{"formula": "Li2TiO3", "sg": "Cmc21", "xc": "GGA-PBE", "formation energy per atom [eV/atom]": -2.62, "experiment": "Li2TiO3 (C2/c): formation enthalpy = -1670.7 kJ/mol (298.15 K)"}